Calculations on a Si-for-Hf substitution adjacent to an Al-for-Zr substitution in HfZrO₄ (space group Pc) (polar orthorhombic phase, Hf and Zr in alternate (001) planes, charge 0, spin 1/2, about C1 symmetry, nucleus: Zr with 7 O at 2.03 to 2.33 Å, 3.58 Å from the atom with the most spin) with HSE06 hybrid DFT (remark: a lower, rearranged state exists) yield a C_Q(⁹¹Zr) of -33.5 MHz, a quadrupolar asymmetry parameter η_Q of 0.87, a N↑ − N↓ in the atom's Voronoi cell of -0.002 electrons, a l = 0 projected spin population in the atom's PAW sphere of -0.001 electrons and an atomic d spin population ρ_d (PAW sphere) of -0.001 electrons.

Calculations on wurtzite Al0.75Sc0.25N with Mg on 8.33% of the cation sites and Hf on 8.33% of the cation sites (stress-free, one quasi-random Al28Sc12Hf4Mg4N48 cell) with DFT-LDA (remark: the same calculation in HSE06 missed its lab check) yield a calculated band gap (counting any defect levels) of 2.38 eV.

With r2SCAN meta-GGA, we obtain for Ta on Os's site at the I2 stacking fault on (0001) in Os (space group P63/mmc) (remark: this method missed its lab check) a Δγ per 1% of sites (dilute random solution estimate) of -13.3 mJ/m².

Calculations on (CH₃)₂NNH₂(ads) → CH₃N(CH₂)NH₂(ads) + H(ads) on Rh(111) at a F precoverage of 9.9 nm⁻² (supercell area of 1.01 nm²) with harmonic transition-state theory on r²SCAN+rVV10//rev-vdW-DF2 (remark: the same calculation in rev-vdW-DF2 missed its lab check on clean surfaces' barriers; the slab's lower magnetic state isn't used; may be too fast, as any rise to the separated fragments isn't counted) yield a log10 of the rate constant of the forward reaction in s⁻¹ at 200 °C of 8.9, a log10 of the rate constant of the forward reaction in s⁻¹ at 300 °C of 9.5 and a log10 of the rate constant of the forward reaction in s⁻¹ at 400 °C of 10.0.

With harmonic transition-state theory on RPBE//rev-vdW-DF2, we obtain for H abstraction from adsorbed BH₂OC(CH₃)(CHC(CH₃)(O)), giving BHOC(CH₃)(CHC(CH₃)(O))* + H*, on Mo(111) (remark: a lower, chelated state may have been missed) a log10 of the rate constant of the forward reaction in s⁻¹ at 200 °C of 13.0, a log10 of the rate constant of the forward reaction in s⁻¹ at 300 °C of 13.1 and a log10 of the rate constant of the forward reaction in s⁻¹ at 400 °C of 13.1.

With rev-vdW-DF2, we obtain for an ordered monolayer of the alkyne C14H26 (R-C≡CH → RCC* + ½ H2, R = dodecyl) on bare RuAl(110) (3.19 molecules per nm², 2 per cell) (remark: not checked against measurements; r2SCAN+rVV10's magnetism here may be an artefact) a per-molecule reaction energy ΔE_r (from the uncoated surface and gaseous reactant, ΔE_r < 0 favorable) of -3.08 eV, an area-normalized reaction energy with respect to the uncoated substrate and the vapor (negative values favorable) of -9.8 eV/nm² and a substrate workfunction (WF) before SAM deposition of 4.97 eV.

Calculations on an Au-for-Ti substitution in tetragonal SrTiO₃ (charge -2, spin 1/2, about C1 symmetry, nucleus: Sr with 11 O at 2.55 to 2.91 Å, 3.4 Å from the atom with the most spin) with HSE06 hybrid DFT (remark: this charge is never the stable one; some of the distortion may be the host's own) yield a C_Q(⁸⁷Sr) of -15.1 MHz, a quadrupolar asymmetry parameter η_Q of 0.74, a N↑ − N↓ in the atom's Voronoi cell of -0.001 electrons and an atomic d spin population ρ_d (PAW sphere) of -0.001 electrons.

With HSE06 hybrid DFT, we obtain for a S-for-O substitution adjacent to an Al-for-Si substitution in alpha-quartz SiO₂ (space group P3₂21) (charge +2, spin 1/2, about C1 symmetry, nucleus: Al with 4 O at 1.66 to 1.92 Å and 1 Si at 2.62 Å, part of the defect, 3.57 Å from the atom with the most spin) (remark: the isotropic part lacks core polarization) a smallest-magnitude principal value of the ²⁷Al hyperfine tensor of -0.26 MHz, an intermediate-magnitude principal value of the ²⁷Al hyperfine tensor of -1.64 MHz and a largest-magnitude principal component of A(²⁷Al) of -1.85 MHz.

Calculations on the band of the antisymmetric Mo-F stretch of F bonded to Mo (one mode per cell) at the reacting site after the step MoF6 → MoF5* + F* on clean alpha-Al₂O₃ (0001) (1.4 nm² surface cell) with HSE06-D3(BJ) (remark: the product may have lower forms) yield an average bond length for the stretching mode of 1.840 Å.

With r²SCAN+rVV10, we obtain for an O vacancy near the interface of orthorhombic HfO2(100) on amorphous SiO2 (5.8 Å into the orthorhombic HfO2 from interface 1, total charge 0, reaction: among the atoms of the O vacancy + H2, a step that breaks Hf-H and forms Hf-H and Hf-H) (remark: one path at one site in one model; not checked against measurements) an E_FS relative to neutral site + H₂(g) of -1.44 eV.

With r2SCAN meta-GGA, we obtain for an O atom (bonded to 2 In and 2 Zn; 2.64 Å from the defect) at interstitial H (charge -1; as H on metal; nearest metals Zn at 1.7 Å, In at 1.9 Å, Zn at 2.2 Å, In at 2.5 Å and Zn at 2.9 Å) in amorphous In-Zn oxide (In:Zn = 1:3) (remark: such values missed their lab check; a learned potential made the glass; usually not the lowest form at this charge) a ¹⁷O quadrupole coupling C_Q (eQV_zz/h) of -2.43 MHz and a η_Q of 0.76.

With HISS, we obtain for a missing As atom adjacent to a Sn-for-Ga substitution in cubic GaAs (spin magnetic moments of 0 and 1 μB in charge states +2 and +1, respectively) (remark: one charge is never the lowest (negative U); such values missed their lab check) an E_rel (q = +2, from the q = +1 geometry) of 0.40 eV, a Huang–Rhys factor for lattice relaxation after the charge-state change +1 → +2, evaluated in charge state +2 of 31, an effective phonon frequency ħΩ for charge state +2 in the +2/+1 configuration coordinate diagram of 12 meV, an E_rel (q = +1, from the q = +2 geometry) of 0.46 eV, a Huang–Rhys factor for lattice relaxation after the charge-state change +2 → +1, evaluated in charge state +1 of 34 and an effective phonon frequency ħΩ for charge state +1 in the +2/+1 configuration coordinate diagram of 13 meV.

With RPBE//r²SCAN+rVV10, we obtain for the reaction OH* + NH3 → NH2* + H2O (surface group's replacement) on hydroxylated wurtzite ZnO(0001) (5.6 bridging OH nm⁻²) (1.08 nm² supercell) (remark: not checked against measurements; the polar slab has an unscreened field; the product isn't quite the equation's) an energy of reaction between isolated reactants and isolated products of 0.37 eV, a ΔE_rxn from the separated reactants to the adsorbed products, prior to desorption of -0.28 eV and an E_des of the gaseous product of 0.65 eV.

With r²SCAN on HSE06 geometries, we obtain for a Sc-for-Hf substitution adjacent to an Al-for-Hf substitution in HfO₂ (space group Pca2₁) (charge -1, spin 1/2, about C1 symmetry, nucleus: Sc with 7 O at 2.04 to 2.57 Å, part of the defect, 2.57 Å from the atom with the most spin) (remark: this charge is never the stable one; the electron may be partly the host's own) a N↑ − N↓ in the atom's Voronoi cell of -0.003 electrons.

Calculations on gaseous NbF5(PMe3) (name: pentafluoro(trimethylphosphine)niobium) with r²SCAN-D4//ωB97X-D3(BJ) (remark: not checked against measurements) yield a vertical ionisation energy (VIE) of 9.68 eV, an adiabatic ionization energy (AIE) with the cation as a loose complex of fragments of 8.36 eV, a VEA of 0.50 eV, an AEA of 1.13 eV and an anion VDE of 1.63 eV.

With HISS, we obtain for H_i near HfO₂/Ga-terminated GaAs(001) (0.1 Å into the GaAs from interface 2, the lower cation-terminated (001) face of GaAs against HfO2, bonded to 1 O at charge +1, bonded to 1 Ga + 1 Hf at charge -1) (remark: one site in one model; the same calculation in HSE06 missed its lab check) a (+1/-1) charge transition level above the VBM of GaAs of 1.23 eV.

With RPBE on rescaled r²SCAN geometries, we obtain for F hopping between interstitial positions in NbB₂ (space group P6/mmm) (remark: not checked against measurements; the real crystal is probably full of vacancies, unlike this ideal one) a migration barrier for 3D diffusion without ZPE correction of 0.93 eV and a 3D diffusion barrier with r2SCAN zero-point correction of 0.90 eV.

Calculations on a missing Si atom adjacent to a Ti-for-Si substitution in 4H-SiC (space group P6₃mc) (hk configuration on Si sites, total magnetic moment 2 μ_B for q = -2 and 1 μ_B for q = -3) with HISS + one-dimensional multiphonon theory with HSE06 coupling (remark: from an extrapolated curve; such values missed their lab check badly, and real capture can be far faster) yield a σ_n(T = 300 K) for direct multiphonon capture of an electron at a defect of charge -2 of 6.5e-20 cm².

Calculations on a Cd-for-Al substitution in GaAl₃P₄ (space group P4̄3m) (ordered compound, μ_i set to the pure elements) with HSE06 hybrid DFT (remark: not checked against measurements) yield a defect formation energy at mid-gap of 1.77 eV, a ground-state defect charge for E_F − E_V = E_g/2 of -1 e and a defect formation energy ΔH_D,q (q = -1, E_F = E_V) of 2.92 eV.

With ωB97X-D3(BJ), we obtain for gaseous SiH(CH2CH3)3 a μ_tot of 0.62 D.

Calculations on a Zn atom (bonded to 4 O; 3.42 Å from the defect) at an O vacancy holding one H (charge +1; as H on metal; the missing O was bonded to 1 Ga and 2 Zn; nearest metals Ga at 1.9 Å, Zn at 1.9 Å, Zn at 2.5 Å, Ga at 3.3 Å and Zn at 3.4 Å) in non-crystalline In–Ga–Zn oxide with [In]:[Ga]:[Zn] = 1:1:2 with HSE06 on r²SCAN geometries (remark: such values missed their lab check; a learned potential made the glass; the sign means little, as η is near 1) yield a ⁶⁷Zn NMR quadrupolar coupling parameter C_Q of -11.5 MHz.

Calculations on a Si dangling bond (backed by two O and one Si) near the interface of SiO2 on Si(001) (model 2) (0.9 Å into the amorphous SiO2 from interface 1, total charge 0, reaction: Si-F + H2O → Si-OH + HF) with HSE06 hybrid DFT (remark: one path at one site in one model; the products have a lower arrangement; not checked against measurements) yield a backward barrier of 1.01 eV and a reaction energy, ΔE of 0.41 eV.

With r²SCAN+rVV10//rev-vdW-DF2, we obtain for the iridium (100) surface with adsorbed NO (supercell area of 1.19 nm²) (remark: a forced packing, past saturation) an average adsorption energy per adsorbate at a coverage of 14.3 nm⁻² (negative if bound) of -2.06 eV and an average adsorption energy per adsorbate at a coverage of 15.1 nm⁻² (negative if bound) of -1.81 eV.

Calculations on an adatom of Ni on free-standing monolayer MoS2 (2H) under 4% biaxial tension with HSE06 hybrid DFT (remark: a hybrid suits the metal reservoir poorly; not checked against measurements) yield a neutral defect formation energy referenced to fcc Ni of 1.33 eV.

With PBEsol ΔSCF on HSE06 geometries, we obtain for a C atom (bonded to 4 Si at 1.81 to 1.91 Å; bonded to the added Si; 2.3 Å into the 4H-SiC from the interface) at Si on C's site (charge +2; 2.6 Å into the 4H-SiC from the interface) in a stack of 4H-SiC(112̄0) with an overlayer of SiO₂ (remark: atoms' shifts narrowly missed their lab check; one small model of the interface; includes a wider rearrangement of the stack; atoms move off their sites) a core-hole screening component of the carbon 1s XPS shift from the mean peak position inside the 4H-SiC without the defect of -0.03 eV.

With HSE06-D3(BJ)//r²SCAN+rVV10, we obtain for the etch step (*Ge)2GeBr2 → the surface without it + GeBr2(g) (GeBr2 leaving; once the site has reacted with 1 Br2) on Ge(100)-(2×1):Br with one Br per dimer atom (cell area 1.28 nm²) (remark: r2SCAN+rVV10 missed its lab check on desorption; includes the strain of a crowded layer; one ligand starts as a bridge to another atom; other bonds change too) a desorption energy of the gas-phase product of 0.50 eV.

With HSE06 hybrid DFT, we obtain for a missing O atom adjacent to a missing O atom in ZrSiO₄ (space group I4₁/amd) (charge -3, spin 1/2, about C1 symmetry, nucleus: O with 1 Si at 1.70 Å and 2 Zr at 2.10 to 2.20 Å, 3.8 Å from the atom with the most spin) (remark: the sign means little, as η is near 1) a quadrupolar coupling constant χ of oxygen-17 of -2.53 MHz and a quadrupolar asymmetry parameter η_Q of 0.95.

With r2SCAN meta-GGA, we obtain for H at a vacancy of Cu near Cu on Al's site in CuAl (space group C2/m) (replacing one 4i Al atom whose nearest neighbor is Cu at 2.43 Å, cell with β = 125°) an Ω_rel (supercell size: 240 sites) of -7.0 Å3, a nearest defect atom–Cu distance of 1.70 Å and a QTAIM charge of the H defect atom of -0.76 e.

Calculations on a missing O atom adjacent to a Sn-for-In substitution in bixbyite In₂O₃ (In site surrounded by 6 O atoms averaging 2.19 Å away, m_tot(q = +3) = 0 μB, m_tot(q = +2) = 1 μB) with r2SCAN meta-GGA (remark: one charge is never the lowest (negative U); the pair isn't bound at some charges; the host also self-traps holes; such values missed their lab check) yield an emission linewidth at 0 K for hole capture by the +2 charge state of 0.38 eV.

With ωB97X-D3(BJ), we obtain for the abstraction Nb(CH₃)₃Cl₂(g) + Cl(g) → Nb(CH₂)(CH₃)₂Cl₂(g) + HCl(g) (remark: a species has a lower, rearranged form) a net atomic charge of Nb in the first product by Hirshfeld partitioning of 0.76 e.

With PBEsol on r²SCAN geometries, we obtain for a K-for-W substitution in WC (space group P6̄m2) (Δμ_i ≤ 0 and vacancy E_f ≥ 0 as the only bounds on the rich limits, no limits from other compounds) (remark: not checked against measurements; may not be converged with the cell's size) a defect formation energy of dissolved K, W-rich chemical potentials, bulk K reference of 11.03 eV and a defect formation energy of dissolved K, C-rich chemical potentials, bulk K reference of 10.54 eV.

Calculations on a surface W atom (bonded to 10 W, and to C of the adsorbate; level with the adsorbate-free surface's top heavy atom; one of 2 alike) beside the adsorbed product of the step Me* → CH2* + H* (earlier: Me is adsorbed alone) on clean (110) surface of tungsten (at a coverage of 0.88/nm²) with r²SCAN+rVV10 (remark: the product may have lower forms) yield a shortest W–W bond length of 2.70 Å, a max. W-W bond distance of 3.24 Å and a substrate–adsorbate bond distance d(W–C) of 2.17 Å.